crystal & space group & method & result \\
\hline
Na$_{2}$SSe$_{2}$Ti & Imm2, No. 44 & r2SCAN+rVV10 & signed distance to the hull of all other phases (positive above) 9 meV atom⁻¹ \\
Pb$_{3}$Rh$_{3}$Sn$_{4}$ & Im-3m, No. 229 & DFT (r2SCAN) & signed distance to the hull of all other phases (positive above) 50 meV atom⁻¹; density of states at the Fermi energy 0.43 per eV per atom \\
S$_{5}$TiW & Pmn2$_{1}$, No. 31 & r2SCAN+rVV10 & signed distance to the hull of all other phases (positive above) 31 meV atom⁻¹ \\
BCaRu & P4/nmm, No. 129 & DFT (r2SCAN) & signed distance to the hull of all other phases (positive above) -10 meV atom⁻¹; density of states at the Fermi energy 0.55 per eV per atom \\
BaMgNi$_{4}$P$_{4}$ & P4/mmm, No. 123 & DFT (r2SCAN) & signed distance to the hull of all other phases (positive above) 65 meV atom⁻¹; density of states at the Fermi energy 0.57 per eV per atom \\
lithium fluoroborate & P2$_{1}$, No. 4 & DFT (r2SCAN) & signed distance to the hull of all other phases (positive above) -79 meV atom⁻¹ \\
ClF$_{4}$H$_{4}$K & C2, No. 5 & r2SCAN+rVV10 & signed distance to the hull of all other phases (positive above) 14 meV atom⁻¹ \\
W2Si & I4/mcm & DFT (r2SCAN) & signed distance to the hull of all other phases (positive above) 21 meV atom⁻¹; density of states at the Fermi energy 0.54 per eV per atom \\